Simulation summary

HfSnSe2Te2 [C2/m], +2% biaxial strain in the (100) plane by rVV10 → density of states within about 0.2 eV of the Fermi level 0.455 states/eV per atom, energy relative to the unstrained cell 4.525 meV/atom, mean in-plane stress, positive in tension 1.218 GPa
In<sub>3</sub>SbSe<sub>2</sub> [I4/mmm], +0.8% uniaxial strain along [110] by DFT-HSE06 → density of states within about 0.2 eV of the Fermi level 0.269 states/eV per atom, energy relative to the unstrained cell 0.235 meV/atom, uniaxial stress, positive in tension 0.579 GPa
potassium hexafluoroplatinate(V) [R-3] by HSE12 → density of states within about 0.2 eV of the Fermi level 0.696 states/eV per atom
Ge<sub>5</sub>Si<sub>2</sub>C [Cmm2] by sX-LDA → density of states within about 0.2 eV of the Fermi level 0.057 states/eV per atom
Ga<sub>2</sub>Pd [Fm-3m] by DFT-r2SCAN → density of states within about 0.2 eV of the Fermi level 0.349 states/eV per atom, mean Fermi velocity 11.65 10⁵ m/s
Y2PtPd [Fm-3m] by DFT-HSE06 → density of states within about 0.2 eV of the Fermi level 0.503 states/eV per atom, mean Fermi velocity 7.660 10⁵ m/s
VNb<sub>2</sub>TaN<sub>4</sub> [Pmm2] by DFT-r2SCAN → density of states within about 0.2 eV of the Fermi level 0.072 states/eV per atom
SnCoMg<sub>2</sub> [P6<sub>3</sub>/mmc] by HSE12s → density of states within about 0.2 eV of the Fermi level 0.384 states/eV per atom
Au<sub>5</sub>IrCr<sub>2</sub> [I4/mmm] by r²SCAN+rVV10 → density of states within about 0.2 eV of the Fermi level 0.526 states/eV per atom, spin polarisation near the Fermi level 68.56 %, largest spin moment on one atom 3.799 μB
Lu2AuZn [Pm], on the lattice of Y2AuZn by WC → density of states within about 0.2 eV of the Fermi level 0.703 states/eV per atom, mean Fermi velocity 3.504 10⁵ m/s
Al<sub>3</sub>Mn<sub>4</sub>Si [P4/mmm], +2.25% biaxial strain in the (001) plane by DFT-PBEsol → density of states within about 0.2 eV of the Fermi level 0.866 states/eV per atom, spin polarisation near the Fermi level -76.08 %, largest spin moment on one atom 1.959 μB, energy relative to the unstrained cell 4.185 meV/atom, mean in-plane stress, positive in tension 2.604 GPa
niobium disulphide [R-3m], -0.5% biaxial strain in the (0001) plane by HSE06+D3(BJ) → density of states within about 0.2 eV of the Fermi level 0.438 states/eV per atom, mean Fermi velocity 5.837 10⁵ m/s, energy relative to the unstrained cell 0.624 meV/atom, mean in-plane stress, positive in tension -1.117 GPa
Ga<sub>3</sub>Ni<sub>2</sub>CoZr<sub>3</sub> [P-62m], on the lattice of Zr3CoNi2Al3 by DFT-PBEsol → density of states within about 0.2 eV of the Fermi level 0.699 states/eV per atom
TiSTe [P-3m1], -1.5% biaxial strain in the (0001) plane by r²SCAN+rVV10 → density of states within about 0.2 eV of the Fermi level 0.419 states/eV per atom, energy relative to the unstrained cell 4.108 meV/atom, mean in-plane stress, positive in tension -2.043 GPa
Ga<sub>6</sub>NiCa [P4/mmm] by DFT-HSE06 → density of states within about 0.2 eV of the Fermi level 0.249 states/eV per atom
BeMn<sub>3</sub>Ta<sub>2</sub> [R-3m] by DFT-r2SCAN → density of states within about 0.2 eV of the Fermi level 0.963 states/eV per atom